{"formula": "CuZnSeBr", "sg": "Pmmn", "xc": "DFT-HSE06", "theoretical minimum direct band gap [eV]": 1.29}
{"formula": "CrSeBr", "sg": "Pmmn", "xc": "DFT-HSE06", "theoretical minimum direct band gap [eV]": 1.15}
{"formula": "YSeS", "sg": "Immm", "xc": "r2SCAN+rVV10", "theoretical minimum direct band gap [eV]": 0.94}
{"formula": "Zn2GaTe3I", "sg": "Cm", "xc": "DFT-HSE06", "theoretical minimum direct band gap [eV]": 1.83}
{"formula": "MgTiN2", "sg": "P-6m2", "xc": "DFT-HSE06", "theoretical minimum direct band gap [eV]": 1.30}
{"formula": "marcasite-type FeSe2", "xc": "r2SCAN+rVV10", "theoretical minimum direct band gap [eV]": 1.32}
{"formula": "PbBrF", "sg": "P-6m2", "xc": "DFT-HSE06", "theoretical minimum direct band gap [eV]": 3.64}
{"formula": "CaTa2N4", "sg": "Pnma", "xc": "DFT-HSE06", "theoretical minimum direct band gap [eV]": 1.85, "bandgap calculated with spin–orbit coupling (SOC) [eV]": 1.85}
{"formula": "Na2Ba2OTe2", "sg": "I4/mmm", "xc": "r2SCAN+rVV10", "theoretical minimum direct band gap [eV]": 2.12}
{"formula": "Hg(IO3)2", "sg": "P21", "xc": "r2SCAN+rVV10", "theoretical minimum direct band gap [eV]": 3.06}
{"formula": "SiOS", "sg": "Cmc21", "xc": "DFT-r2SCAN", "theoretical minimum direct band gap [eV]": 4.95}
{"formula": "AgBiF4", "sg": "R-3m", "xc": "DFT-HSE06", "theoretical minimum direct band gap [eV]": 4.37}
{"formula": "thortveitite (Sc2Si2O7)", "sg": "C2/m", "xc": "DFT-HSE06", "theoretical minimum direct band gap [eV]": 6.58}
{"formula": "Na4HgP2", "sg": "R-3m", "xc": "DFT-HSE06", "theoretical minimum direct band gap [eV]": 1.82}
{"formula": "NaAlTe2", "sg": "I4/mcm", "xc": "DFT-HSE06", "theoretical minimum direct band gap [eV]": 2.03}
{"formula": "SrSn2Cl6", "sg": "P3", "xc": "DFT-HSE06", "theoretical minimum direct band gap [eV]": 3.66}